First-principles data

C11H13CrNO5S in P-1 was studied in r²SCAN+rVV10, where its electric field gradient V_zz at N equals -6.68 ×10²¹ V/m², its N-site field-gradient asymmetry parameter equals 0.37, its magnitude of C_Q(N) equals 3.30 MHz, its N NQR frequency ν_NQR (highest line) equals 2.78 MHz, its electric field gradient V_zz at Cr equals 6.29 ×10²¹ V/m² and its Cr-site field-gradient asymmetry parameter equals 0.36. Gd2YMg3Pd2Au in Amm2 was studied in r2SCAN, where its electric field gradient V_zz at Gd equals 3.35 ×10²¹ V/m², its Gd-site field-gradient asymmetry parameter equals 0.79, its magnitude of C_Q(Gd) equals 103 MHz, its Gd NQR frequency ν_NQR (highest line) equals 56.6 MHz, its electric field gradient V_zz at Y equals 2.31 ×10²¹ V/m² and its Y-site field-gradient asymmetry parameter equals 0.54. GaMo4Se8 in R3m was studied in r2SCAN, where its electric field gradient V_zz at Ga equals 0.60 ×10²¹ V/m², its Ga-site field-gradient asymmetry parameter equals 0.00, its magnitude of C_Q(Ga) equals 2.50 MHz and its Ga NQR frequency ν_NQR (highest line) equals 1.25 MHz. Ca2AgIn in P4/mmm was studied in r2SCAN, where its electric field gradient V_zz at In equals 4.78 ×10²¹ V/m², its In-site field-gradient asymmetry parameter equals 0.00, its magnitude of C_Q(In) equals 89.2 MHz and its In NQR frequency ν_NQR (highest line) equals 14.9 MHz.